AgBiPCl, sheet, -1% biaxial strain in its plane by r²SCAN -> lowest zone-center optical phonon frequency (negative if imaginary) 26.94 cm^-1
InGaNAs (space group P3m1) by GGA-PBEsol -> lowest zone-center optical phonon frequency (negative if imaginary) 39.55 cm^-1
HfNb7N8 (space group Pmmm) by PET-OMAD-S (machine-learned potential) -> lowest zone-center optical phonon frequency (negative if imaginary) -270.0 cm^-1
AsSbSe2Te (space group R3m) by SevenNet-0+D3(BJ) (machine-learned potential) -> lowest zone-center optical phonon frequency (negative if imaginary) 39.39 cm^-1
hexagonal cadmium telluride by Stillinger-Weber (force field) -> lowest zone-center optical phonon frequency (negative if imaginary) 53.38 cm^-1
NaLiHgTe2 (space group P-4m2) by PET-OMAD-S (machine-learned potential) -> lowest zone-center optical phonon frequency (negative if imaginary) 34.64 cm^-1
YbPd2Pb2 (space group I4/mmm) by PET-OMat-S (machine-learned potential) (remark: doubtful: it relaxed to a cell whose proportions differ from the given one's by over 8%) -> lowest zone-center optical phonon frequency (negative if imaginary) -54.35 cm^-1
SrIn2As2 (space group P63/mmc), uniaxial [11-20] strain of -3.6% by DFT-LDA -> lowest zone-center optical phonon frequency (negative if imaginary) 30.58 cm^-1
Ti4CoNi3Si4 (space group Pm) by MACE-MPA-0 (machine-learned potential) -> lowest zone-center optical phonon frequency (negative if imaginary) 118.0 cm^-1
epsilon-TiH2 (space group I4/mmm), +1% biaxial strain in the (110) plane by r²SCAN -> lowest zone-center optical phonon frequency (negative if imaginary) 1071 cm^-1
Ga7P4Sb3 (space group Cm) by PET-MAD-S 1.6 (machine-learned potential) -> lowest zone-center optical phonon frequency (negative if imaginary) 55.94 cm^-1
Ga2AlAs3 (space group Imm2), +2% biaxial strain in the (001) plane by SevenNet-l3i5 (machine-learned potential) -> lowest zone-center optical phonon frequency (negative if imaginary) 85.41 cm^-1
TiSi2O6 (space group C2), -0.5% biaxial strain in the (100) plane by GGA-PBEsol -> lowest zone-center optical phonon frequency (negative if imaginary) 76.56 cm^-1, average ε∞ 2.902, n∞ (orientational average) 1.704
cadmium carbonate (space group R-3c), in the unit cell of MgCO3 by DFT-LDA -> lowest zone-center optical phonon frequency (negative if imaginary) -156.1 cm^-1
HZO (space group P-4m2) by GGA-PBEsol -> lowest zone-center optical phonon frequency (negative if imaginary) 91.71 cm^-1
Ga3AsSb2 (space group I-4m2), uniaxial [001] strain of -1.2% by GGA-PBEsol (remark: doubtful: the differences between the cells may be largely numerical noise or rounding) -> lowest zone-center optical phonon frequency (negative if imaginary) 51.52 cm^-1
Zr2TiSiO8 (space group I-4m2) by SevenNet-l3i5 (machine-learned potential) -> lowest zone-center optical phonon frequency (negative if imaginary) 115.7 cm^-1
GaAlO3 (space group R32), (0001)-plane biaxial strain: +1% by GGA-PBEsol -> lowest zone-center optical phonon frequency (negative if imaginary) 185.7 cm^-1, average ε∞ 3.818, n∞ (orientational average) 1.954, ne − no -0.037
InSc2N3 (space group P-3m1) by MACE-MPA-0 (machine-learned potential) -> lowest zone-center optical phonon frequency (negative if imaginary) 100.4 cm^-1
trigonal selenium, (10-10)-plane biaxial strain: -0.8% by PBE+D3(BJ) -> lowest zone-center optical phonon frequency (negative if imaginary) 129.5 cm^-1
zinc metastannate (space group P2/c), (001)-plane biaxial strain: -1% by MACE-MPA-0+D3(BJ) (machine-learned potential) -> lowest zone-center optical phonon frequency (negative if imaginary) 48.97 cm^-1
titanium orthosilicate (space group P2) by rigid-ion Morse (force field) -> lowest zone-center optical phonon frequency (negative if imaginary) 32.10 cm^-1
hcp Li (space group P63/mmc), +3.6% shear strain between [11-20] and [1-100] by RPBE -> lowest zone-center optical phonon frequency (negative if imaginary) 116.3 cm^-1
InGaS2 (space group P-6m2), (0001) in-plane biaxial strain of +4.5%, no out-of-plane cell relaxation by MACE-MPA-0+D3(BJ) (machine-learned potential) -> lowest zone-center optical phonon frequency (negative if imaginary) 25.22 cm^-1